At the derived from the RPA on the volume (on PBEsol's orbitals) level, ilmenite-type LiNbO3 shows a mass density ρ within the random phase approximation (RPA) of 4.43 g cm⁻³. Measurements on LiNbO3 (trigonal 3m, R3c) find a density of 4.64 g/cm³ (single crystal).